Compound & Space group & System & Method & Remark & Result & measured \\
\hline
tetragonal Sr$_{2}$FeO$_{3}$F & P4/nmm, #129 & (001) in-plane biaxial strain of +0.5% & DFT (PBE) & doubtful & D(E) averaged from about 0.4 eV below to about 0.4 eV above E$_{F}$ 0.264 states/eV per atom; electron spin polarization in an energy window around E$_{F}$ -60.98 %; elastic strain energy 0.094 meV atom⁻¹ & - \\
1T-TiTe2 & P-3m1 & - & DFT-LDA & without LO-TO splitting & highest Γ-point phonon frequency 277 cm⁻¹ & - \\
orthorhombic TiSnAs$_{2}$S$_{2}$ & Imm2, #44 & - & optB88-vdW & - & atomic volume 21.2 Å^3/atom & - \\
trigonal Mg$_{2}$Cl$_{3}$Br & P3m1, #156 & - & PBE+D3(BJ) & - & lattice constant a 3.676 Å; length of lattice vector c 11.91 Å; D$_{calc}$ 2.797 g/cc; nearest-neighbor distance averaged over all atoms 2.538 Å & - \\
monoclinic KNiV$_{2}$O$_{7}$ & P2/c, #13 & - & PBE+U & - & formation energy -2.04 eV/atom & - \\
orthorhombic B$_{3}$Sb$_{2}$As & Imm2, #44 & (001) in-plane biaxial strain of -0.75% & TASK & - & directionally averaged hole effective mass (harmonic mean) 0.186 mₑ & - \\
orthorhombic MnFe$_{2}$CoPt$_{8}$ & Pmm2, #25 & - & DFT (PBE) & - & total magnetic moment per atom 1.20 Bohr magnetons per atom & - \\
orthorhombic Ni$_{3}$Fe & Pmmn, #59 & - & r2SCAN meta-GGA & - & total magnetic moment per atom 1.25 Bohr magnetons per atom & Ni3Fe (Cu3Au type, Pm-3m): saturation moment per atom 1.2 μB (0 K, ordered state) \\
rhombohedral Au$_{3}$AsS$_{3}$ & R3c, #161 & in the Ag$_{3}$AsS$_{3}$ lattice & DFT (PBEsol) & - & nearest-neighbor distance averaged over all atoms 2.306 Å; average Au-site bond length (3 nearest neighbors) 2.594 Å & - \\
rhombohedral In$_{4}$GaP$_{3}$As$_{2}$ & R3m, #160 & - & PET-MAD-S 1.6 (machine-learned potential) & - & formation energy -0.36 eV/atom & - \\
Fe9Pt2Ge & Cmmm & - & DFT (PBE) & - & lattice constant a 5.216 Å; cell parameter along the b axis 15.73 Å; length of lattice vector c 3.702 Å; D$_{calc}$ 10.55 g/cc; nearest-neighbor distance averaged over all atoms 2.576 Å; minimum first-shell coordination distance d$_{min}$ of Pt 2.608 Å & - \\
monoclinic Ga$_{4}$AlPAs$_{4}$ & Cm, #8 & (001) in-plane biaxial strain of +1.5% & r2SCAN meta-GGA & - & computed E$_{g}$^dir 1.296 eV & - \\
tetragonal La$_{2}$Pd$_{3}$IrSn$_{4}$ & P4mm, #99 & - & WC & - & D(E) averaged from about 0.2 eV below to about 0.2 eV above E$_{F}$ 0.618 states/eV per atom & - \\
tetragonal Mo$_{2}$CrB$_{2}$ & P4/mbm, #127 & - & DFT (PBE) & - & maximum site-projected spin moment 0.000 μB & - \\
trigonal GaAlN$_{2}$ & P3m1, #156 & - & CHGNet 0.3.0 (machine-learned potential) & - & atomic volume 11.2 Å^3/atom & - \\
cubic Li$_{3}$Zn & Fm$\bar{3}$m, #225 & - & SCAN & - & computed band gap E$_{g}$ 0.00 eV & - \\
hexagonal YCr$_{6}$Ge$_{6}$ & P6/mmm, #191 & - & DFT (PBEsol) & - & D(E) averaged from about 0.4 eV below to about 0.4 eV above E$_{F}$ 0.803 states/eV per atom & - \\
hexagonal Hf$_{2}$P & P$\bar{6}$2m, #189 & (0001) in-plane biaxial strain of +3% & MACE-MPA-0 (machine-learned potential) & - & elastic strain energy 23.47 meV atom⁻¹; ⟨σ$_{∥}$⟩ (tension positive) 6.701 GPa & - \\
orthorhombic Ni$_{2}$CoIn$_{3}$ & Cmmm, #65 & - & PET-OMat-S (machine-learned potential) & without LO-TO splitting & highest Γ-point phonon frequency 244 cm⁻¹ & - \\
orthorhombic NbW$_{2}$MoSe$_{8}$ & Pmm2, #25 & -2% [001] uniaxial strain & DFT-LDA & doubtful: the average over energy may be far from the value at the Fermi level itself, and can even change the other way & D(E) averaged from about 0.4 eV below to about 0.4 eV above E$_{F}$ 0.276 states/eV per atom & - \\
trigonal GaAlAsSb & P3m1, #156 & - & DFT (PBE) & - & formation energy -0.26 eV/atom & - \\
trigonal NbMoCr$_{2}$Al$_{2}$C$_{2}$ & P3m1, #156 & - & SevenNet-l3i5 (machine-learned potential) & - & formation energy -0.27 eV/atom & - \\
tetragonal Nb$_{2}$MnB$_{2}$ & P4/mbm, #127 & collinear AFM, moments changing sign from one (100) plane to the next & DFT (PBE) & doubtful: it includes the strain energy of another functional's geometry & energy referenced to the solution from a ferromagnetic initial guess -0.76 meV per Mn atom & - \\
Cu6GaPb & Pmm2 & - & optB88-vdW & - & D(E) averaged from about 0.2 eV below to about 0.2 eV above E$_{F}$ 0.293 states/eV per atom & - \\